Calculated properties

Q: What does revTPSS give for Li2ClF (P4/mmm) (+3% uniaxial strain along [100])?
A: The lowest optical phonon at the zone centre (negative if imaginary) is -254.4 cm⁻¹.

Q: What does DFT (PBEsol) give for K2TaNbO6 (R3m)?
A: The electron effective mass is 0.47 m_e.

Task: estimate the DFT-LDA result for Cd3SeTe2 (P3m1) (external pressure of 6 GPa).
Answer: lattice constant a 4.312 Å, lattice constant c 10.53 Å, density 6.575 g/cm³, mean distance to the nearest neighbour 2.612 Å, shortest distance from Te to its first shell of neighbours 2.675 Å and longest distance from Te to its first shell of neighbours 2.700 Å

Task: estimate the LAK result for GeS2SiZr2 (P-4m2) (+1.6% (001) biaxial strain, out-of-plane dimension fixed).
Answer: calculated band gap 0.0 eV

Task: estimate the DFT (PBEsol) result for CrMo4N8Zr3 (P3m1) (uniaxially strained by +1.6% along [0001], zero transverse strain) (remark: doubtful).
Answer: density of states within about 0.4 eV of the Fermi level 0.498 states/eV per atom, energy relative to the unstrained cell 5.584 meV/atom and uniaxial stress, positive in tension 10.84 GPa

Q: What does LAK give for CaY2CrO6 (R-3) (at 12 GPa)?
A: The volume is 12 Å³/atom.

Task: estimate the DFT (PBE) result for CuAu-ordered GaInSb2 (P-4m2).
Answer: volume 34 Å³/atom

Task: estimate the DFT (PBE) result for MoReS2Se2 (P-6m2) (+0.5% (0001) biaxial strain).
Answer: calculated band gap 0.0 eV

Q: What does DFT (PBEsol) give for As2BaCdO7 (P-1) (+3% (001) biaxial strain, out-of-plane dimension fixed)?
A: The energy relative to the unstrained cell is 11.08 meV/atom and the mean in-plane stress, positive in tension is 3.810 GPa.

Q: What does DFT (PBE) give for B2 nickel monoaluminide (uniaxially strained by +2% along [111], zero transverse strain)?
A: The density of states within about 0.2 eV of the Fermi level is 0.430 states/eV per atom, the mean Fermi velocity is 7.181 10⁵ m/s, the energy relative to the unstrained cell is 4.365 meV/atom and the uniaxial stress, positive in tension is 5.694 GPa.

Task: estimate the optB86b-vdW result for a freestanding sheet of GeSb2Se4 (biaxially strained in plane by +1.2%) (remark: doubtful).
Answer: work function 5.1 eV

Task: estimate the SevenNet-0 (machine-learned potential) result for Co6MoTa (P4/mmm).
Answer: volume 12 Å³/atom